## InAlPSb (Pmm2), at 2 GPa
DFT-PBE results
electronic density of states near the Fermi level (within about 0.2 eV): 0.361 states/eV per atom
mean carrier speed at the Fermi energy: 9.492 10⁵ m/s

## rhombohedral Zr6CN3 (R3)
LDA (VWN) results
electronic density of states near the Fermi level (within about 0.2 eV): 0.622 states/eV per atom

## tetragonal Ni5PtFe2Mn2 (P4mm), +0.5% uniaxial deformation along [001]
r2SCAN+rVV10 results
electronic density of states near the Fermi level (within about 0.2 eV): 0.742 states/eV per atom
spin polarization near the Fermi level: -61.11 %
largest atomic spin magnetic moment: 3.658 Bohr magnetons

## WC-type molybdenum mononitride (P-6m2)
AM05 results
electronic density of states near the Fermi level (within about 0.2 eV): 0.530 states/eV per atom
mean carrier speed at the Fermi energy: 6.399 10⁵ m/s

## tetragonal Ge3C (P-4m2)
WC results
electronic density of states near the Fermi level (within about 0.2 eV): 0.127 states/eV per atom

## cubic CdAuLu6 (Pm-3), at 4 gigapascals
DFT-PBEsol results
electronic density of states near the Fermi level (within about 0.2 eV): 1.212 states/eV per atom

## tetragonal NiCoPt2 (I-4m2)
SCAN results
electronic density of states near the Fermi level (within about 0.2 eV): 0.850 states/eV per atom
mean carrier speed at the Fermi energy: 3.053 10⁵ m/s
spin polarization near the Fermi level: -52.47 %
largest atomic spin magnetic moment: 2.077 Bohr magnetons

## tetragonal LiInO2 (lithium indium oxide) (P4/mmm), at 20 gigapascals
rev-vdW-DF2 results
electronic density of states near the Fermi level (within about 0.2 eV): 0.051 states/eV per atom

## black arsenic
r2SCAN+D3(BJ) results
electronic density of states near the Fermi level (within about 0.2 eV): 0.051 states/eV per atom

## tetragonal ZrZn4Sb2As2 (P4/mmm), (001) plane strained biaxially by -1.5%
DFT-PBEsol results
electronic density of states near the Fermi level (within about 0.2 eV): 0.323 states/eV per atom
average in-plane stress (tensile positive): -1.997 GPa

## bct tin (I4/mmm)
LAK results
electronic density of states near the Fermi level (within about 0.2 eV): 0.529 states/eV per atom
mean carrier speed at the Fermi energy: 15.33 10⁵ m/s

## 1T-niobium diselenide (P-3m1)
rev-vdW-DF2 results
electronic density of states near the Fermi level (within about 0.2 eV): 0.596 states/eV per atom
mean carrier speed at the Fermi energy: 4.685 10⁵ m/s

## SnSTe, sheet, on the lattice of MoSTe
PW91+SOC results
electronic density of states near the Fermi level (within about 0.2 eV): 0.790 states/eV per atom

## cubic TiAs (titanium arsenide) (Fm-3m)
DFT (LDA) results
electronic density of states near the Fermi level (within about 0.2 eV): 0.738 states/eV per atom
mean carrier speed at the Fermi energy: 4.499 10⁵ m/s
shear modulus (VRH average): 72.22 GPa
Hill-averaged Young's modulus: 184.2 GPa
elastic stiffness constant C11: 329.2 GPa
elastic stiffness constant C12: 39.87 GPa

## orthorhombic CoRhRuTa (Pmmm), +1.5% uniaxial deformation along [010]
DFT-PBEsol results
electronic density of states near the Fermi level (within about 0.2 eV): 0.909 states/eV per atom
mean carrier speed at the Fermi energy: 3.788 10⁵ m/s
strain-induced change in total energy: 2.372 meV/atom
stress along the uniaxial loading direction (positive for tension): 3.759 GPa

## B2 ZnAu, shear strain of +4.5% between the [001] and [110] directions
DFT-PBE results
electronic density of states near the Fermi level (within about 0.2 eV): 0.242 states/eV per atom
mean carrier speed at the Fermi energy: 14.96 10⁵ m/s
strain-induced change in total energy: 4.998 meV/atom
τ: 2.171 GPa